DFT results

r²SCAN+rVV10 shifted to the HSE06 gap gives K3Tl2Br5 (C2/m, monoclinic) a refractive index in the long-wavelength limit of 1.84, a high-frequency dielectric constant of 3.37, a real part of the complex refractive index at 589 nm of 1.89, a birefringence in the long-wavelength limit of 0.010, an optical anisotropy Δn (589 nm) of 0.013 and an Abbe no. of 21.
r2SCAN meta-GGA gives Fe2CuGe2 (Pmma, orthorhombic) an unscreened Drude ħω_p of 2.22 eV, a minimum principal-axis bare plasma energy ħω_p,min of 2.06 eV, a lowest plasmon energy of 18.36 eV, a solar absorptivity of the opaque material of 47 %, a T_vis of a 10 nm film of 17 % and a hyperbolic bandwidth of 0.00 eV.